When RhIr2InB (No. 123) is calculated with r²SCAN, the V_zz(Rh) is -0.24 ×10²¹ V/m², the V_zz(Ir) is -18.2 ×10²¹ V/m², the electric field gradient asymmetry η at the iridium nucleus is 0.18, the Ir quadrupolar coupling constant C_Q (absolute value) is 358 MHz and the highest-frequency Ir NQR line is 180 MHz.

We ran r²SCAN on Y2RhIr3 (No. 166) and found that its V_zz(Ir) is -20.6 ×10²¹ V/m² and its electric field gradient asymmetry η at the iridium nucleus is 0.16.

We ran r²SCAN on W2NiIr (No. 47) and found that its V_zz(Ir) is -11.0 ×10²¹ V/m², its electric field gradient asymmetry η at the iridium nucleus is 0.84, its Ir quadrupolar coupling constant C_Q (absolute value) is 216 MHz and its highest-frequency Ir NQR line is 120 MHz.

We ran r²SCAN on Ru2Ir3 (No. 15) and found that its V_zz(Ru) is 0.65 ×10²¹ V/m², its electric field gradient asymmetry η at the ruthenium nucleus is 0.15, its Ru quadrupolar coupling constant C_Q (absolute value) is 7.25 MHz and its highest-frequency Ru NQR line is 2.16 MHz.

When Rh3Ir2Zn (No. 123) is calculated with r²SCAN, the V_zz(Ir) is -1.13 ×10²¹ V/m², the electric field gradient asymmetry η at the iridium nucleus is 0.00, the Ir quadrupolar coupling constant C_Q (absolute value) is 22.3 MHz and the highest-frequency Ir NQR line is 11.1 MHz.

When FeCo2Ir (No. 123) is calculated with r²SCAN, the V_zz(Ir) is 2.97 ×10²¹ V/m², the electric field gradient asymmetry η at the iridium nucleus is 0.00, the Ir quadrupolar coupling constant C_Q (absolute value) is 58.7 MHz and the highest-frequency Ir NQR line is 29.3 MHz.

When GdY2PtAu2In3 (Amm2) is calculated with r²SCAN, the V_zz(Pt) is 15.4 ×10²¹ V/m², the electric field gradient asymmetry η at the platinum nucleus is 0.00, the V_zz(Au) is 27.1 ×10²¹ V/m², the electric field gradient asymmetry η at the gold nucleus is 0.01, the Au quadrupolar coupling constant C_Q (absolute value) is 359 MHz and the highest-frequency Au NQR line is 179 MHz.

We ran r2SCAN+rVV10 on PrAuSb2 (P4/nmm) and found that its V_zz(Au) is -2.32 ×10²¹ V/m², its electric field gradient asymmetry η at the gold nucleus is 0.00, its Au quadrupolar coupling constant C_Q (absolute value) is 30.7 MHz and its highest-frequency Au NQR line is 15.3 MHz.

When FeNi5Pt2 (No. 55) is calculated with r²SCAN, the V_zz(Pt) is -0.66 ×10²¹ V/m² and the electric field gradient asymmetry η at the platinum nucleus is 0.17.

When Y6Pt2AsSe3 (No. 12) is calculated with r²SCAN, the V_zz(As) is 1.73 ×10²¹ V/m² and the electric field gradient asymmetry η at the arsenic nucleus is 0.78.

When La2Ir4AuGe3 (P-4m2) is calculated with r²SCAN, the V_zz(Au) is -3.03 ×10²¹ V/m² and the electric field gradient asymmetry η at the gold nucleus is 0.00.

When SrAuZn2Ge (No. 107) is calculated with r²SCAN, the V_zz(Au) is -12.9 ×10²¹ V/m² and the electric field gradient asymmetry η at the gold nucleus is 0.00.

We ran r²SCAN on CaYPt2 (No. 123) and found that its V_zz(Pt) is -1.62 ×10²¹ V/m² and its electric field gradient asymmetry η at the platinum nucleus is 0.00.

We ran r²SCAN on La2IrAgAl (No. 11) and found that its V_zz(Ir) is -30.1 ×10²¹ V/m², its electric field gradient asymmetry η at the iridium nucleus is 0.84, its Ir quadrupolar coupling constant C_Q (absolute value) is 594 MHz and its highest-frequency Ir NQR line is 330 MHz.

When MoNi8Ir2 (P-1) is calculated with r²SCAN, the V_zz(Ir) is -5.41 ×10²¹ V/m² and the electric field gradient asymmetry η at the iridium nucleus is 0.54.

We ran r²SCAN on RhIrP6 (No. 12) and found that its V_zz(Ir) is -4.06 ×10²¹ V/m², its electric field gradient asymmetry η at the iridium nucleus is 0.23, its Ir quadrupolar coupling constant C_Q (absolute value) is 80.0 MHz and its highest-frequency Ir NQR line is 40.4 MHz.

We ran r²SCAN on CaPdAuGe2 (No. 119) and found that its V_zz(Au) is 3.63 ×10²¹ V/m², its electric field gradient asymmetry η at the gold nucleus is 0.00, its Au quadrupolar coupling constant C_Q (absolute value) is 48.0 MHz and its highest-frequency Au NQR line is 24.0 MHz.

We ran r²SCAN on AgAu (No. 51) and found that its V_zz(Au) is -5.00 ×10²¹ V/m², its electric field gradient asymmetry η at the gold nucleus is 0.25, its Au quadrupolar coupling constant C_Q (absolute value) is 66.2 MHz and its highest-frequency Au NQR line is 33.4 MHz.

When AuTaS3 (No. 62) is calculated with r²SCAN, the V_zz(Au) is -15.7 ×10²¹ V/m², the electric field gradient asymmetry η at the gold nucleus is 0.37, the Au quadrupolar coupling constant C_Q (absolute value) is 208 MHz, the highest-frequency Au NQR line is 106 MHz and the electric field gradient asymmetry η at the tantalum nucleus is 0.27.

When Ba4Ir2Ga3 (No. 12) is calculated with r²SCAN, the V_zz(Ir) is 26.5 ×10²¹ V/m², the electric field gradient asymmetry η at the iridium nucleus is 0.51, the Ir quadrupolar coupling constant C_Q (absolute value) is 522 MHz and the highest-frequency Ir NQR line is 272 MHz.

When HfNbIr2 (No. 123) is calculated with r²SCAN, the V_zz(Ir) is 1.88 ×10²¹ V/m², the electric field gradient asymmetry η at the iridium nucleus is 0.00, the Ir quadrupolar coupling constant C_Q (absolute value) is 37.2 MHz and the highest-frequency Ir NQR line is 18.6 MHz.

When Zr3PdPtAuZn3 (P-6) is calculated with r²SCAN, the V_zz(Pt) is 37.6 ×10²¹ V/m², the electric field gradient asymmetry η at the platinum nucleus is 0.00, the V_zz(Au) is 19.8 ×10²¹ V/m² and the electric field gradient asymmetry η at the gold nucleus is 0.00.

When RbAuHfTe3 (No. 11) is calculated with r2SCAN+rVV10, the V_zz(Au) is 3.87 ×10²¹ V/m² and the electric field gradient asymmetry η at the gold nucleus is 0.76.

When Mg8Au6Al (No. 148) is calculated with r²SCAN, the V_zz(Au) is -10.4 ×10²¹ V/m², the electric field gradient asymmetry η at the gold nucleus is 0.04, the Au quadrupolar coupling constant C_Q (absolute value) is 137 MHz and the highest-frequency Au NQR line is 68.5 MHz.

We ran r²SCAN on Sr12Pd5In (No. 71) and found that its V_zz(In) is -4.98 ×10²¹ V/m², its electric field gradient asymmetry η at the indium nucleus is 0.82, its In quadrupolar coupling constant C_Q (absolute value) is 92.9 MHz and its highest-frequency In NQR line is 14.6 MHz.

When YMgIr (No. 62) is calculated with r²SCAN, the V_zz(Ir) is -12.5 ×10²¹ V/m², the electric field gradient asymmetry η at the iridium nucleus is 0.33, the Ir quadrupolar coupling constant C_Q (absolute value) is 247 MHz and the highest-frequency Ir NQR line is 126 MHz.

We ran r2SCAN+rVV10 on AuSbTe (No. 15) and found that its V_zz(Au) is 25.1 ×10²¹ V/m², its electric field gradient asymmetry η at the gold nucleus is 0.54, its Au quadrupolar coupling constant C_Q (absolute value) is 332 MHz and its highest-frequency Au NQR line is 174 MHz.

When Cs2AuF (Pnma) is calculated with r2SCAN+rVV10, the V_zz(Au) is -2.65 ×10²¹ V/m², the electric field gradient asymmetry η at the gold nucleus is 0.49, the Au quadrupolar coupling constant C_Q (absolute value) is 35.0 MHz and the highest-frequency Au NQR line is 18.2 MHz.

When HfIrPt2 (No. 123) is calculated with r²SCAN, the V_zz(Hf) is 3.63 ×10²¹ V/m², the Hf quadrupolar coupling constant C_Q (absolute value) is 296 MHz, the highest-frequency Hf NQR line is 63.4 MHz, the V_zz(Ir) is -5.26 ×10²¹ V/m² and the electric field gradient asymmetry η at the iridium nucleus is 0.00.

We ran r2SCAN+rVV10 on RbTlHg2Cl6 (No. 15) and found that its V_zz(Hg) is -48.0 ×10²¹ V/m², its electric field gradient asymmetry η at the mercury nucleus is 0.12, its Hg quadrupolar coupling constant C_Q (absolute value) is 449 MHz and its highest-frequency Hg NQR line is 225 MHz.

When Ba4InSi (P-1) is calculated with r²SCAN, the V_zz(In) is -6.29 ×10²¹ V/m², the electric field gradient asymmetry η at the indium nucleus is 0.68, the In quadrupolar coupling constant C_Q (absolute value) is 117 MHz, the highest-frequency In NQR line is 18.8 MHz, the V_zz(Si) is 2.87 ×10²¹ V/m² and the electric field gradient asymmetry η at the silicon nucleus is 0.45.

We ran r²SCAN on FePd6Au (No. 123) and found that its V_zz(Au) is 2.39 ×10²¹ V/m², its electric field gradient asymmetry η at the gold nucleus is 0.00, its Au quadrupolar coupling constant C_Q (absolute value) is 31.6 MHz and its highest-frequency Au NQR line is 15.8 MHz.